Calculated properties

## orthorhombic InAl₂P₂As in #44, neutral arsenic-site vacancy, 30-atom host supercell, chemical potentials taken from the elemental phases
MACE-MPA-0 (machine-learned potential) results
E_f: 2.15 eV

## rhombohedral ZrTaC₂(11-20) in #166, thickness t = 8.0 Å
PBE results
remark: doubtful: it includes the strain energy of another functional's geometry
surface energy: 3.29 J m⁻²

## guanajuatite (bismuth selenide), two-dimensional crystal, 2 ML
optB88-vdW results
valence band maximum below the vacuum level: 5.46 eV

## tetrataenite (NiFe), (110) surface plane, thickness t = 10.5 Å
r²SCAN results
DOS within ~0.2 eV of EF: 0.755 states/eV per atom
spin polarisation in the vicinity of the Fermi level: -64.70 %
highest spin magnetic moment among all atomic sites: 3.147 μB

## Mg2SnSiN4 in I-4, (100) surface, 9.5 Å film
PBE+D3 results
conduction band minimum below the vacuum level: 5.10 eV

## TiNbGe2 in Cmmm, (010) surface, 9.4 Å film
WC results
DOS within ~0.2 eV of EF: 0.673 states/eV per atom

## WMo3Te6S2 in Pm
LDA results
remark: doubtful: it includes the strain energy of another functional's geometry
enthalpy of mixing ΔH_mix from the Pmm2 end members WMo₃Te₈ and WMo₃S₈: 30.46 meV atom⁻¹

## trigonal K₃B₂Nb₃O₁₂ in #157, cesium atom occupying a potassium lattice site, 1 out of 6
LDA results
remark: doubtful: it includes the strain energy of another functional's geometry
substitutional energy: 0.09 eV

## rhombohedral indium fluoride in #167, gallium atom occupying an indium lattice site, 1 out of 8
SevenNet-0 (machine-learned potential) results
substitutional energy: -0.27 eV

## ε-indium monoselenide in #187
PBE+D3 results
average volume per atom: 29.8 A^3/atom

## Au in Fm-3m, (110) surface, 5.7 Å film
EAM (force field) results
surface energy: 0.66 J m⁻²
expt.: Au (Fm-3m): mean surface energy 1.4 J/m² (solid-vapor)

## rhombohedral HfSiC₂(11-20) in #160, thickness t = 9.8 Å
PBEsol results
surface energy: 1.55 J m⁻²